Calculated properties

Within r2SCAN + Landauer transport, the B20 CoSi(001) homojunction at an interfacial O coverage of 2.6 atoms nm⁻² (bottom-to-top order, close-packed directions parallel) (remark: this method missed its lab check on sharp joins of pure metals; an idealized interface; may not be converged; sensitive to the cell, as the crystal has few channels) is found to have an AR_↑ of 45.8 fΩ m² and a spin-down specific resistance of 94.9 fΩ m².
The reaction O-H* + HfCp(NMe2)3 → O-Hf(C5H5)(NMe2)2* + HNMe2 (HfCp(NMe2)3 = (cyclopentadienyl)tris(dimethylamido)hafnium) at a full inhibitor layer of CF3COOH (bound by CF3COOH + OH* → C2O2F3* + H2O; 4.2 per nm²) on amorphous HfO2 with 6.7 OH per nm² (1.19 nm² cell) was studied in r2SCAN+rVV10 (remark: an unconfirmed saddle; one patch of a glass that a learned potential made), where its QTAIM charge of the reacting O atom at the transition state equals -1.26 e, its QTAIM charge of the reacting H atom at the transition state equals 0.52 e, its QTAIM charge of the reacting Hf atom at the transition state equals 2.36 e and its QTAIM charge of the reacting N atom at the transition state equals -1.22 e.